Simulation summary

* Ba3Al11 (Immm): r²SCAN shear modulus μ 32.6 GPa, Young modulus 80.1 GPa, Poisson ratio 0.23, mass per unit volume 3.56 g/cc, incompressibility K 49.2 GPa, AU 0.34
* Y10RhAl3 (P63/mmc): r²SCAN shear modulus μ 23.7 GPa, Young modulus 62.1 GPa, Poisson ratio 0.31, mass per unit volume 4.61 g/cc, incompressibility K 54.1 GPa, AU 0.25